formula & space group & functional & result \\
\hline
RbNaO & P4/nmm & r²SCAN & ε_inf 3.11; phonon contribution to the static permittivity 8.77; index of refraction 1.76; linear birefringence 0.024; electronic zero-frequency reflectivity R(0) 0.076; optical polarizability 5.26 Å³ per formula unit \\
BaGa12O19 & P63mc & HSE06 & ε_inf 3.76; index of refraction 1.94; linear birefringence 0.023; electronic zero-frequency reflectivity R(0) 0.102; optical polarizability 38.4 Å³ per formula unit \\